## Ruddlesden-Popper Sr2SnO4 (I4/mmm)
r2SCAN meta-GGA results
magnetization M: 0.00 μB per atom

## InOI (Pmmn)
an optimally tuned hybrid (PBE-based, with a spin-orbit correction) results
calculated optimally tuned hybrid-functional separation between the lowest direct gap and the fundamental gap: 0.14 eV

## AcInSe2 (R-3m)
r2SCAN meta-GGA results
remark: without LO-TO splitting
highest-frequency Γ mode without LO–TO splitting: 138 cm-1

## Sr2HgO2I2 (C2/m)
r²SCAN+rVV10 results
magnetization M: 0.00 μB per atom

## CuBe3 (I4/mmm)
PBEsol with the coupling to phonons results
Sommerfeld coefficient: 2.09 mJ/(mol K²)

## PbGe2Br3Cl3 (P31m)
rev-vdW-DF2 results
theoretical density: 4.47 g/cm3
decomposition energy (negative if stable): 34 meV atom⁻¹

## Lu2RhIr (P4/mmm)
r2SCAN meta-GGA results
theoretical density: 14.45 g/cm3
decomposition energy (negative if stable): 12 meV atom⁻¹
total density of states (TDOS) at E_F: 0.37 per eV per atom

## RbCuPdSe5 (P2_1/m)
strained cells' stresses (r²SCAN) results
longitudinal modulus used as AMSET input: 45 GPa

## YO(OH) (P21/m)
r²SCAN+D4 results
theoretical density: 4.62 g/cm3
decomposition energy (negative if stable): -26 meV atom⁻¹

## BiF4 (P4/nbm)
r²SCAN+rVV10 results
magnetization M: 0.00 μB per atom

## RbTaB6O12 (R-3)
r²SCAN+rVV10 results
magnetization M: 0.00 μB per atom

## K3IrCl6 (R-3)
r2SCAN meta-GGA results
ΔE_f: -1.63 eV/atom
experimental value: K3IrCl6 (phase not stated): formation enthalpy -374 kcal/mol, or -1.62 eV/atom (single crystal)

## ZrPCl (Pmmn)
r2SCAN meta-GGA results
ΔE_f: -1.52 eV/atom

## AgBr4 (R-3m)
r2SCAN meta-GGA results
minimum principal-axis plasma energy ħω_p,min: 1.98 eV
flat-surface absorptance averaged over the solar spectrum: 70 %
plasmonic FOM (−Re ε/Im ε) at 633 nm: 0.00
optical reflectivity at a wavelength of 633 nm: 16 %
T_vis (daylight, 10 nm thick film): 48 %

## Rb3CuAg2P2 (C2/m), temperature: 300
Boltzmann equation in r²SCAN results
average lattice thermal conductivity at 300 K from the Boltzmann transport equation with r2SCAN: 0.85 W/m-K

## Li6AlCrO4F4 (P2/m)
r²SCAN+U results
theoretical density: 3.30 g/cm3
decomposition energy (negative if stable): 4 meV atom⁻¹